First-principles data

Formula; Symmetry; Case; Functional; Remark; Fermi contact term for ⁶⁹Ga [MHz]; ⁶⁹Ga anisotropic hyperfine parameter b (A∥ = a + 2b) [MHz]
gallium(III) nitride (GaN); -; Ca substitutional on Ga neighboring a Mn substitutional on Ga, charge 0, spin 3/2, about Cs symmetry, nucleus: Ga with 4 N at 1.94 to 2.03 Å, 3.15 Å from the atom with the most spin; r²SCAN on HSE06 geometries; "the isotropic part lacks core polarization; in a test radical the isotropic part was over 25% off the all-electron value"; 18.7; 1.01
β-gallia; C2/m; Be substitutional on Ga neighboring a F substitutional on O, charge +1, spin 1/2, on the Ga site with 4 O at a mean 1.84 Å and the O site with 3 Ga at a mean 1.91 Å, about C1 symmetry, nucleus: Ga with 6 O at 1.91 to 2.13 Å, 2.13 Å from the atom with the most spin; HSE06; the isotropic part lacks core polarization; -32.9; -0.37
indium(III) phosphide (InP); -; Ga substitutional on P, charge +3, spin 1/2, about Cs symmetry, nucleus: Ga with 1 P at 2.67 Å and 3 In at 2.78 to 3.02 Å, part of the defect and with the most spin; HSE06; "this charge is never the stable one; the isotropic part lacks core polarization"; -277; 85.4
zinc-blende GaP; F-43m; As on Ga's site, charge -1, spin 1/2, about C3v symmetry, nucleus: Ga with 4 P at 2.35 to 2.37 Å, 3.14 Å from the atom with the most spin, mean of 3 alike; DD-PBE0 on HSE06 geometries; "a mean over unlike nuclei or directions; the isotropic part lacks core polarization"; -19.0; -1.45